Simulation summary

## triclinic K$_{5}$As$_{4}$ (P-1, #2)
r2SCAN+rVV10 results
volume: 34 A^3/atom

## orthorhombic Sn$_{2}$CuPd$_{5}$ (Pbam, #55)
GGA-PBEsol results
volume: 15 A^3/atom